Calculated properties

1. amorphous InGaZnO4 of low density (5.53 g/cm³), In atom (bonded to 5 O at 2.07 to 2.20 Å), defect-free, quenched sample 5: LAK on r²SCAN geometries (remark: such values missed their lab check, which had only other elements; a learned potential made the glass) quadrupole coupling C_Q of ¹¹⁵In 165 MHz